Calculated properties

1. ordered Hf0.5Zr0.5O2 (Pc, No. 7), N–N complex (N_O–N_O), polar orthorhombic phase, Hf and Zr in alternate (001) planes, charge +1, spin 1/2, on the O site with 1 Hf and 2 Zr at a mean 2.11 Å and the O site with 1 Hf and 2 Zr at a mean 2.11 Å, about C1 symmetry, nucleus: Zr with 6 O at 2.11 to 2.34 Å and 1 N at 2.19 Å, 3.03 Å from the atom with the most spin: hybrid DFT (HSE06) f-electron spin density integrated over the atomic PAW sphere 0.001 electrons